We ran DFT (PBE) on CuAu-I Al0.5Ga0.5As (remark: doubtful: it includes the strain energy of another functional's geometry) and found that its mixing energy relative to GaAs and AlAs in the F-43m structure is 3.115 meV/atom.